DFT results

When Ag<sub>4</sub>Sr<sub>2</sub>Zn (space group P2<sub>1</sub>/m, No. 11) is calculated with r2SCAN meta-GGA, the energy of formation is -0.23 eV/atom.
When AgSc<sub>2</sub>Zr (space group Imm2, No. 44) is calculated with r2SCAN meta-GGA, the energy of formation is -0.05 eV/atom.
When Br<sub>3</sub>Fe<sub>2</sub>O (space group C2/m, No. 12) is calculated with r2SCAN+U+rVV10, the energy of formation is -0.90 eV/atom.
When CoLa<sub>3</sub> (space group Cmcm, No. 63) is calculated with r2SCAN meta-GGA, the energy of formation is 0.03 eV/atom.